According to LDA, Li2ReCl6 [P-31m, trigonal] (remark: not the ground state; doubtful: it includes the strain energy of another functional's geometry) has an energy of formation of -1.3 eV per atom.
At the mBJ level, Cs3Rb2AuSbP [R3m, rhombohedral] shows a hole mass (harmonic mean over directions) of 1.242 m_e.
According to PBEsol, Ba4SnBr10 [I4/m, tetragonal] has an energy of formation of -2.1 eV per atom.
At the r2SCAN level, BiSb3S3Te3 [Imm2] (at 4 GPa) shows a longest distance from Te to its first shell of neighbours of 3.338 Å and a change in volume of -7.268 %.
According to r2SCAN, Pd7AlGe2 [I4/mmm, tetragonal] has a density of 9.740 g/cm³, a mean distance to the nearest neighbour of 2.543 Å, a lattice constant a of 4.005 Å, a lattice constant c of 19.49 Å and a mean distance from the Pd site to its first shell of neighbours of 2.752 Å.
At the HSE06 level, CuPN2 [I-42d, tetragonal] ((001) in-plane biaxial strain of -2.4%) shows an onset of strong absorption (10 per μm) of 4.827 eV, a reflectance at 589 nm of 14.92 %, a refractive index at 589 nm of 2.259, an extinction coefficient at 589 nm of 0.000, a refractive index at 193 nm of 2.530 and an extinction coefficient at 193 nm of 0.764.
At the r2SCAN level, Mg2Rh2Ga3 [C2/m, monoclinic] shows a volume of 17 Å³ per atom.
At the r2SCAN+D3(BJ) level, InB7P6As2 [P3m1, trigonal] ((0001) in-plane biaxial strain of -1.6%) shows a lattice constant a of 3.125 Å, a lattice constant c of 24.87 Å, a density of 4.153 g/cm³, a mean distance to the nearest neighbour of 1.993 Å, a shortest distance from P to its first shell of neighbours of 1.924 Å and a longest distance from P to its first shell of neighbours of 1.971 Å.
According to PET-MAD-S 1.6 (machine-learned potential), SrCaPt6In4 [P6/mmm, hexagonal] has a shear modulus (Hill average) of 51.69 GPa, a Young's modulus (Hill average) of 134.8 GPa, an elastic constant C11 of 165.6 GPa, an elastic constant C12 of 65.57 GPa, an elastic constant C13 of 87.60 GPa and an elastic constant C33 of 243.0 GPa.
According to vdW-DF-C09, NaPbCoH6 [F-43m, cubic] has a mean electron mass of 0.57 electron masses.
At the vdW-DF2 level, Cu2Ni3Sn2 [C2/m] shows a volume of 18 Å³ per atom.
According to PBEsol, Pd3Mn7 [C2/m, monoclinic] (remark: doubtful) has a density of 9.128 g/cm³, a mean distance to the nearest neighbour of 2.554 Å, a lattice constant a of 13.47 Å, a lattice constant b of 3.707 Å, a lattice constant c of 5.250 Å and a β of the conventional cell of 102.4 °.
At the PBEsol level, K3SeO4F [P-43m, cubic] (remark: doubtful: two programs disagree under PBEsol) shows a hole mass (harmonic mean over directions) of 4.968 m_e.
According to r2SCAN, USb2 (uranium diantimonide) [P4/nmm, tetragonal] (+1.5% strain along [110], no Poisson relaxation) has a net moment of 0.0 μB per atom.
According to HSE06+D3(BJ), P8Se11O [P1] has a calculated smallest direct gap of 2.681 eV.
At the HSE06+D3(BJ) level, CO2 (carbon dioxide) [P42/mnm, tetragonal] shows an energy of formation of -1.3 eV per atom.